Simulation summary

Q: What does rev-vdW-DF2 give for MgZnSSe (space group #160)?
A: The formation energy per atom is -1.1 eV atom⁻¹.